Ru atom inserted into amorphous La2O3, charge state q = +1, electron chemical potential at midgap, average over the cells' most stable sites; r²SCAN (remark: not checked against measurements; a learned potential made the glass; the glass settled further in some cells); solution energy with respect to elemental bulk Ru: 1.54 eV; E_sol vs. isolated Ru atom: -4.74 eV
metallic silver (Fm-3m, cubic), fluorine at an interstitial site, energetically favored site, fluorine surrounded by 6 Ag, supplied by HF decomposition giving off H2; r2SCAN+rVV10 on rescaled r2SCAN geometries (remark: not checked against measurements); dissolution energy neglecting zero-point vibrations: 1.56 eV; ZPE-corrected solution energy (ZPE from r2SCAN): 1.49 eV
ZrSi2 (Cmcm), H trapped at a vacancy of Zr, H next to 1 Si and 1 Zr, including the vacancy's formation, H taken from H2 gas, removed Zr referred to the pure element; r2SCAN+rVV10 on rescaled r2SCAN geometries (remark: not checked against measurements; it has a very soft mode at the vacancy, so its vibrations are rough); ZPE-corrected solution energy (ZPE from r2SCAN): 4.24 eV
elemental ruthenium (P63/mmc, hexagonal), O at a vacancy trap site, vacancy creation plus O insertion beside 3 Ru, H2O dissociating to supply O and give off H2; PBEsol on rescaled r2SCAN geometries (remark: not checked against measurements); dissolution energy neglecting zero-point vibrations: 4.17 eV; ZPE-corrected solution energy (ZPE from r2SCAN): 3.96 eV
titanium monoaluminide (P4/mmm, tetragonal), nitrogen trapped by the aluminum vacancy, N with 1 Al and 4 Ti neighbors, incl. Al vacancy formation, μ_N from NH3 with H2 as product, μ_Al from pure Al; r²SCAN (remark: not checked against measurements; run without spin, though r2SCAN would give the crystal moments); dissolution energy neglecting zero-point vibrations: 0.96 eV; heat of solution with zero-point correction: 0.54 eV
tantalum(IV) carbide (Fm-3m, cubic), copper substitutional on tantalum, element-rich limits at μi = μi(pure element) or where a vacancy formation energy reaches zero, other compounds neglected; optB86b-vdW on r2SCAN geometries (remark: not checked against measurements); Cu impurity formation energy in the Ta-rich limit, referenced to bulk Cu: 3.32 eV; Cu impurity formation energy in the C-rich limit, referenced to bulk Cu: 2.73 eV
porous low-k organosilicate glass (SiCOH) with two methyl groups per three Si atoms (simulated as Si27C18O45H54), one HF molecule, most favorable site in one cell, center to nearest glass atom 2.67 Å before insertion, shortest contact after insertion 1.63 Å for H–O; r2SCAN on r2SCAN+rVV10 geometries (remark: not checked against measurements; the glass is a bond-switching model); solution energy (relative to the free gas, negative if bound): -0.47 eV
pentatitanium trisilicide (P63/mcm, hexagonal), ruthenium at an interstitial site; RPBE on r2SCAN geometries (remark: not checked against measurements); Ru defect formation energy (reference: elemental bulk Ru): 1.11 eV
H-free amorphous silicon oxycarbide with 9 at.% C (Si42C10O64 model), one CH4 molecule, most favorable site in one cell, center to nearest glass atom 3.15 Å before insertion, shortest contact after insertion 2.77 Å for H–O; PBE0-D3(BJ) on r2SCAN+rVV10 geometries (remark: not checked against measurements; the glass is a bond-switching model); solution energy (relative to the free gas, negative if bound): -0.38 eV
TiAlN2 (I41/amd), Cu on Al's site, an ordered alloy; PBEsol on r2SCAN geometries (remark: not checked against measurements); Cu impurity formation energy, referenced to bulk Cu and bulk Al: 3.19 eV
zirconium(III) nitride (Fm-3m, cubic), chlorine trapped by the nitrogen vacancy, 6 Zr and 12 N around Cl, counting N vacancy formation relative to pure N, Cl supplied by HCl with loss of H2; PBEsol on rescaled r2SCAN geometries (remark: not checked against measurements); dissolution energy neglecting zero-point vibrations: 5.03 eV; ZPE-corrected solution energy (ZPE from r2SCAN): 5.04 eV
sp²-bonded amorphous BN with a single K interstitial, charge state q = +1, electron chemical potential at midgap, average over the cells' most stable sites; HSE06 on r2SCAN geometries (remark: not checked against measurements; the glass is a bond-switching model; the guest binds to a flaw of the glass in some cells; the glass settled further in some cells); E_sol vs. isolated K atom: -2.82 eV
an extra Ge atom in amorphous SiO2, charge +3, Fermi level at mid-gap, mean over cells' lowest sites; DD-PBE0 on r2SCAN geometries (remark: not checked against measurements; a learned potential made the glass; charge or spin leaves the guest in some cells; this method may prefer other sites); E_sol vs. isolated Ge atom: 3.57 eV
BPSG dielectric containing three boron and two phosphorus atoms per 14 silicon atoms (represented by Si28B6P4O75), one NO molecule, most favorable site in one cell, center to nearest glass atom 2.76 Å before insertion, shortest contact after insertion 2.68 Å for N–O; rev-vdW-DF2 on r2SCAN+rVV10 geometries (remark: not checked against measurements; the glass is a bond-switching model; the search can miss sites where the gas takes an electron or reacts); solution energy (relative to the free gas, negative if bound): -0.30 eV
titanium disilicide (Fddd, orthorhombic), bromine trapped by the silicon vacancy, 5 Ti and 9 Si around Br, counting Si vacancy formation relative to pure Si, Br supplied by HBr with loss of H2; r2SCAN+rVV10 on rescaled r2SCAN geometries (remark: not checked against measurements); dissolution energy neglecting zero-point vibrations: 2.02 eV; ZPE-corrected solution energy (ZPE from r2SCAN): 2.02 eV
extra La atom in amorphous fluorosilicate glass (SiOF) with 7% F, charge state q = +2, electron chemical potential at midgap, average over the cells' most stable sites; PBEsol on r2SCAN geometries (remark: not checked against measurements; the glass is a bond-switching model); solution energy with respect to elemental bulk La: 0.13 eV; E_sol vs. isolated La atom: -4.61 eV
Co atom inserted into amorphous SiO2, charge state q = +3, electron chemical potential at midgap, average over the cells' most stable sites; DD-PBE0 on r2SCAN geometries (remark: not checked against measurements; a learned potential made the glass; charge or spin leaves the guest in some cells; this method may prefer other sites); E_sol vs. isolated Co atom: 3.43 eV
Na atom inserted into amorphous Y2O3, charge state q = +1, electron chemical potential at midgap, average over the cells' most stable sites; r²SCAN (remark: not checked against measurements; a learned potential made the glass; the glass settled further in some cells); solution energy with respect to elemental bulk Na: -1.28 eV; E_sol vs. isolated Na atom: -2.35 eV
Mo atom inserted into amorphous Ti47N33O20, geometry-optimized from the largest cavities, site average; RPBE on r2SCAN geometries (remark: not checked against measurements; a learned potential made the glass; the glass settled further at some sites); solution energy with respect to elemental bulk Mo: 1.61 eV
Cu atom inserted into amorphous LaAlO3, charge state q = +1, electron chemical potential at midgap, average over the cells' most stable sites; PBEsol on r2SCAN geometries (remark: not checked against measurements; a learned potential made the glass); solution energy with respect to elemental bulk Cu: 0.93 eV; E_sol vs. isolated Cu atom: -3.15 eV
Ru atom inserted into amorphous GeSe2, charge state q = -1, electron chemical potential at midgap, average over the cells' most stable sites; DD-PBE0 on r2SCAN geometries (remark: not checked against measurements; a learned potential made the glass; the guest binds to a flaw of the glass in some cells; an electronic state is unsure); E_sol vs. isolated Ru atom: -5.76 eV
ruthenium monoaluminide (Pm-3m, cubic), lithium substitutional on ruthenium; r²SCAN (remark: not checked against measurements); Li impurity formation energy, referenced to bulk Li and bulk Ru: 0.55 eV
tantalum(III) nitride (P-62m, hexagonal), fluorine at an interstitial site, ground-state configuration, F adjacent to 4 Ta and 6 N, for HF reacting to give dissolved F and free H2; r2SCAN+rVV10 on rescaled r2SCAN geometries (remark: not checked against measurements); dissolution energy neglecting zero-point vibrations: 1.56 eV; ZPE-corrected solution energy (ZPE from r2SCAN): 1.54 eV
an extra Sb atom in amorphous Si2N2O, charge +2, Fermi level at mid-gap, mean over cells' lowest sites; r²SCAN (remark: not checked against measurements; a learned potential made the glass; the guest binds to a flaw of the glass in some cells); solution energy with respect to elemental bulk Sb: 4.15 eV; E_sol vs. isolated Sb atom: 1.61 eV